r2SCAN + SOC run on CsSb(PO4)2 (P-3), holes finished: Seebeck coefficient at 600 K (doping 1e+18 per cm³) = 810 μV/K, Seebeck coefficient at 600 K (doping 1e+19 per cm³) = 612 μV/K, Seebeck coefficient at 600 K (doping 1e+20 per cm³) = 414 μV/K, Seebeck coefficient at 600 K (doping 1e+21 per cm³) = 217 μV/K
r²SCAN run on CdGeN2 (Pna21) (remark: signs depend on the cell's orientation) finished: piezoelectric stress coefficient (e15) = -0.41 C/m², piezoelectric stress coefficient (e24) = -0.38 C/m², piezoelectric stress coefficient (e31) = -0.48 C/m², piezoelectric stress coefficient (e32) = -0.55 C/m², piezoelectric stress coefficient (e33) = 0.86 C/m²